compound; case; theory; remark; result
La2O3(0001) (hexagonal phase, clean surface); "F atom (in F5Mo; bonded to Mo; one of 2 alike) of reacted MoF6 (split into F5MoO (with O from the slab, on La) and F (on La)), θ = 0.83 nm⁻²"; r2SCAN ΔSCF on r2SCAN+rVV10 geometries; "not checked against measurements; other products may be lower"; initial-state part of the F 1s shift (relative to F bonded to Mo in gaseous MoF6) -0.86 eV
bare a-InGaZnO4; "F atom (in ClF2; bonded to Cl) of reacted ClF3 (split into ClF2 (on In and O) and F (on Zn)), θ = 0.86 nm⁻²"; r2SCAN ΔSCF on r2SCAN+rVV10 geometries; "not checked against measurements; one small patch, and a learned potential made the glass; other products may be lower"; initial-state part of the F 1s shift (relative to F bonded to Cl in gaseous ClF3, a mean over 3 such atoms) 0.92 eV
wurtzite (B4) ZnO with a bare (10-10) surface; "F atom (in ClF2; bonded to Cl) of reacted ClF3 (split into ClF2 (on O and Zn) and F (on Zn)), θ = 0.75 nm⁻²"; r2SCAN ΔSCF on r2SCAN+rVV10 geometries; "not checked against measurements; other products may be lower"; initial-state part of the F 1s shift (relative to F bonded to Cl in gaseous ClF3, a mean over 3 such atoms) -0.36 eV